DFT results

amorphous InGaZnO4 surface bearing 6.9 OH groups per nm², reaction O-H* + Si2Cl6 → O-Si(SiCl3)Cl2* + HCl (first ligand exchange; SiCl3 = trichlorosilyl), A = 1.16 nm² per surface cell | RPBE//r²SCAN+rVV10 (remark: r2SCAN+rVV10 missed its lab check on barriers; a barrierless path may exist; a more strongly bound state lies off this path; one patch of a glass that a learned potential made) | surface reaction barrier from the adsorbed reactant, E_act: -0.20 eV | effective energy barrier including the desorption step (largest climb from any state to any later state): 0.74 eV
a-SiO2 with an OH site density of 4.1 sites/nm², WF6 adsorbed, surface cell area 1.45 nm², p = 10 Pa | transition-state theory on ωB97M-V//r²SCAN+rVV10 (remark: not checked against measurements; one patch of a glass that a learned potential made; the slab has a lower form) | log10 θ_eq of the intact molecule at 250 °C, neglecting reactions: -7.3